Simulation summary

Formula  System  Method  Remark  C_Q (e²qQ/h) of ¹¹⁵In [MHz]
amorphous InGaZnO₄  In atom (bonded to 6 O at 2.09 to 2.23 Å), pristine structure from quench run 6  LAK on r2SCAN geometries  such values missed their lab check, which had only other elements; a learned potential made the glass  138